First-principles data

When MgSeO (space group P2_13) is calculated with LDA (remark: doubtful: it includes the strain energy of another functional's geometry), the mixing enthalpy with respect to Pa-3 MgO2 and Pa-3 MgSe2 is -21.86 meV per atom.